[LDA on r2SCAN+rVV10 geometries] Hf in place of Al at the 180° domain wall on (10-10) in wurtzite AlN, the zigzag inversion boundary IDB*, charge +1, one defect per 185 Å² of wall (remark: not checked against measurements; uncorrected for its images' field, which can attract the wall): defect–domain-wall binding energy (positive = attractive) = 0.029 eV, absolute energy difference between the two domains = 0.000 eV
[rev-vdW-DF2//r2SCAN+rVV10] bare silicon (001) wafer surface, 2×1 reconstructed, reaction SiHCl3(g) → SiCl3* + H* (dissociative adsorption; SiCl3 goes to the Ge atom and H to the Si atom) at the two atoms of one dimer (bare Si and bare Ge), 2.36 nm² cell (remark: not checked against measurements): pre-reaction adsorption energy, negative when bound = -0.40 eV, E_rxn (product vs. separated reactants) = -1.91 eV
[ωB97M-V//r2SCAN+rVV10] hydroxylated α-cristobalite SiO₂(101) surface with a single-silanol density of 4.9 OH/nm², etch step (*O)3Si(OH) + HBr(g) → (*O)3SiBr + H2O(g) (HBr replacing OH), 1.63 nm² cell (remark: r2SCAN+rVV10 missed its lab check on barriers): forward activation barrier starting from the adsorbed reactant = 0.95 eV, energy of the transition state relative to the isolated reactants = 0.68 eV, transition-state energy relative to the adsorbed products = 0.90 eV
[r2SCAN-D4/SMD//B3LYP-D4] the aqueous cleavage of the Ge-Ge bond of GeF3-GeH3 (a cluster model of germanium) by F⁻, 3 further explicit waters, etchant at 1 mol/L, associative path (remark: this method missed its lab check): Gibbs energy change ΔG for forming the prereaction complex from the separated reactants at 25 °C = 33.1 kJ/mol, ΔG of the first intermediate (adduct) vs. separated reactants at 25 °C = -15.3 kJ/mol, ΔG‡(TS2) with respect to the separated reactants for Ge–O bond formation at 25 °C = -0.4 kJ/mol, relative free energy at 25 °C of the adduct formed as the second intermediate, with the sum of the isolated reactants set to zero = -8.3 kJ/mol, Gibbs energy of the third transition state relative to the separated reactants (Ge-Ge breaks and H transfer, 25 °C) = 112.7 kJ/mol, Gibbs energy at 25 °C of the third reaction intermediate (bond broken, new group bonded to the center) minus that of the separated reactants = 104.4 kJ/mol